DFT results

* Sr<sub>2</sub>BiSbO<sub>6</sub> (C2/m): DFT-PBEsol theoretical smallest direct gap 2.698 eV
* NaLiZnTe<sub>2</sub> (P3m1), (0001) in-plane biaxial strain of +1.5%: optB88-vdW+U theoretical smallest direct gap 0.878 eV
* C<sub>12</sub>H<sub>8</sub>N<sub>2</sub>S<sub>4</sub> (P-1): HSE06+D3(BJ) theoretical smallest direct gap 2.121 eV
* C<sub>7</sub>H<sub>8</sub>N<sub>4</sub>S (P2<sub>1</sub>), under 1 GPa pressure: rVV10 (remark: doubtful: the cell isn't fully relaxed) theoretical smallest direct gap 2.503 eV
* KNbO3 (P4mm), +1.8% shear strain between [110] and [001]: evGW@r²SCAN theoretical smallest direct gap 5.096 eV
* monoclinic InSe: GW (G₀W₀@HSE06) theoretical smallest direct gap 2.148 eV; vs experiment: InSe (rhombohedral, R3m): smallest direct gap = 1.35 eV
* Cs<sub>3</sub>SbF<sub>6</sub> (R3): DFT-HSE06 theoretical smallest direct gap 5.795 eV
* ZnHF (Pmn21), on the lattice of MgHF: DFT-r2SCAN theoretical smallest direct gap 3.401 eV